DFT results

Task: estimate the HSE06 result for nitrogen on the oxygen site near the interface of a-HfO2 on a-InGaZn4O7 (distance from interface 1 into the amorphous InGaZn4O7: 2.7 Å) (remark: one site in one model; the glass itself may hold the carrier; includes a wider rearrangement of the stack; an unsure charge correction; its depth differs with its charge; this method missed its lab check).
Answer: transition level above valence band of amorphous InGaZn4O7 (+5/+4) 1.75 eV, transition level above valence band of amorphous InGaZn4O7 (+4/0) 2.20 eV and transition level above valence band of amorphous InGaZn4O7 (+4/-1) 2.15 eV

Q: What does HSE06 give for interstitial O near the interface of amorphous Al2O3 on amorphous InGaZn4O7 (6.4 Å into the amorphous InGaZn4O7 from interface 2, bonded to 3 In at charge 0, bonded to 3 In at charge -2) (remark: one site in one model; a metastable level; the glass itself may hold the carrier; the defect moves or rebonds away from this site; its depth differs with its charge; this method missed its lab check)?
A: The transition level above valence band of amorphous InGaZn4O7 (0/-1) is 2.26 eV, the transition level below conduction band of amorphous InGaZn4O7 (0/-1) is 0.22 eV, the transition level above valence band of amorphous Al2O3 (0/-1) is 2.43 eV and the transition level below conduction band of amorphous Al2O3 (0/-1) is 3.01 eV.